Calculated properties

r²SCAN+rVV10 shifted to the HSE06 gap predicts that orthorhombic Zr2IBr5 [Amm2, No. 38] has a refractive index at 589 nm of 1.70.
r2SCAN meta-GGA predicts that 193Ir Mössbauer spectroscopy of rhombohedral Y2Ru3Ir [R-3m, No. 166] has a quadrupole splitting (Ir) of -2.61 mm/s, a field gradient Vzz (Ir) of -16.9 ×10²¹ V/m² and a field gradient's asymmetry (Ir) of 0.00.
r2SCAN meta-GGA gives monoclinic K3IrF7 [Cm, No. 8] a sizes of spin moments (with spin-orbit coupling, Ir) of 0.09 μB and a net spin moment (with spin-orbit coupling) of 0.17 μB per formula unit.
revTPSS predicts that cubic BSb [F-43m, No. 216] has a calculated band gap of 0.56 eV.
r²SCAN shifted to the HSE06 gap predicts that tetragonal Rb2CuBrF6 [I4/mmm, No. 139] has a direct absorption at 589 nm of 40 per μm.
r²SCAN + spin-orbit coupling predicts that rhombohedral Nb2Cr3Mn [R-3m, No. 166] has an orbital moments (spins along [110], Mn) of -0.002 μB, an orbital moments (spins along [1 −1 0.23], Nb) of 0.006 μB, an orbital moments (spins along [1 −1 0.23], Cr) of -0.017 μB and an orbital moments (spins along [1 −1 0.23], Mn) of -0.003 μB.
HSE06 hybrid DFT predicts that substitutional silver on the silicon site (Ag_Si) in amorphous Si2N2O (remark: this method missed its lab check in oxides; a learned potential made the glass) has a standard deviation over sites of the vertical level above valence band (charge -1 to 0) of 0.59 eV.
HSE06 hybrid DFT predicts that monoclinic MnRhSbO6 [C2/c, No. 15] has a sizes of the largest moments within atomic spheres (Mn) of 3.46 μB and a sizes of the largest moments within atomic spheres (Rh) of 0.53 μB.
HSE06 with a spin-orbit shift predicts that a BiBrTe/arsenene van der Waals heterostructure has a calculated lower sheet's gap of 2.117 eV and a calculated upper sheet's gap of 1.226 eV.
DD-RSH-CAM gives a hydrogen interstitial (H_i) in cubic perovskite SrTiO3 (remark: The perfect crystal gains by a distortion that a defect or a carrier set off in another calculation, so it is probably unstable at 0 K, and these numbers are for the undistorted form) a transition level below conduction band (+1/0) of 0.26 eV.
r²SCAN shifted to the HSE06 gap predicts that orthorhombic Sc4O4Se3 [Amm2, No. 38] has a direct absorption at 589 nm of 55 per μm.
r²SCAN + spin-orbit coupling predicts that rhombohedral Sc3Co8Ge [R3m, No. 160] has a magnetic anisotropy constant of 0.16 MJ/m³, a magnetic anisotropy energy of 0.020 meV per magnetic atom, a magnetic anisotropy field of 0.49 T, a magnetic hardness parameter of 0.56 and a bound on the energy product of 126 kJ/m³.
r²SCAN+rVV10 gives monoclinic MgHgSe2 [Cm, No. 8] a quadrupole coupling size (Hg) of 425 MHz and a highest NQR line (Hg) of 216 MHz.
r2SCAN meta-GGA gives tetragonal La2NiCu3Ga4 [P-4m2, No. 115] an elastic constant (C12) of 47.1 GPa and an elastic constant (C44) of 12.4 GPa.
r²SCAN + spin-orbit coupling predicts that trigonal Gd2PoS2 [P-3m1, No. 164] has an orbital moments (spins along [−0.03 −0.05 1], Gd) of 0.024 μB.
r2SCAN meta-GGA predicts that 197Au Mössbauer spectroscopy of tetragonal La2Pd3AuSn4 [P-4m2, No. 115] has a quadrupole splitting (Au) of -0.72 mm/s, a field gradient Vzz (Au) of -6.77 ×10²¹ V/m² and a field gradient's asymmetry (Au) of 0.00.